1. La$_{2}$Pd$_{5}$Si$_{2}$ (#123): DFT (r2SCAN) d$_{NN}$(Si–Si) 2.45 Å, shortest Pd–Si bond length 2.46 Å, shortest La–Pd bond length 2.99 Å, d$_{NN}$(Pd–Pd) 2.99 Å
2. ordered In$_{0.75}$Ga$_{0.25}$Te (#121): r2SCAN+rVV10 per-atom electron population of the occupied Te(5s) states 1.7, occupied Te 5s band center relative to the Fermi level -11.46 eV, per-atom electron population of the occupied Te(5p) states 4.3, occupied Te 5p band center relative to the Fermi level -3.03 eV
3. AlNi$_{2}$Sr (#166): DFT (r2SCAN) average volume per atom 19.7 Å³/atom
4. O$_{6}$Pb$_{3}$Te (#148): DFT (r2SCAN) EFG V$_{zz}$ (Pb) -13.5 ×10²¹ V/m², electric field gradient asymmetry η at the lead nucleus 0.69